Simulation summary

## SiC (polytype 3C, space group F-43m, dopant Ga, Si-site dopant occupancy 6.25%, concentration 3.0×10²¹ cm⁻³), without spin-orbit coupling, periodic arrangement of neutral dopant atoms, undoped bulk r2SCAN cell dimensions
LAK on r2SCAN geometries results
remark: not checked against measurements; the mass is rough, as the band is strongly mixed
doped-to-undoped band velocity ratio at the Fermi surface, corrected for supercell band folding: 0.96

## 4H-SiC (P63mc) doped with aluminum to 1.0×10²¹ cm⁻³ (2.08% of the silicon sites), r2SCAN cell dimensions of the dopant-free crystal, periodic neutral dopants, h site 4-fold coordinated by C, local point group 3m, spin-orbit effects excluded
DFT-r2SCAN results
remark: not checked against measurements; another form is close in energy, and other methods may prefer it
doped-to-undoped band velocity ratio at the Fermi surface, corrected for supercell band folding: 0.92
unfolded-band spectral weight at k_F: 91 %
Al character of the band at the Fermi surface: 1.8 %
projected weight of the undoped band on the atom to be replaced, at the Fermi surface: 0.5 %